DFT results

monoclinic boron oxide (B2O3) (C2) was studied in r2SCAN+rVV10, where its static dielectric constant κ equals 3.5. Measurements on B2O3 (amorphous) find a static permittivity of 3.2 (trace sodium oxide impurity).

Within r²SCAN, hexagonal NaBaCoH6 (P6_3mc) is found to have a static dielectric constant κ of 10.5.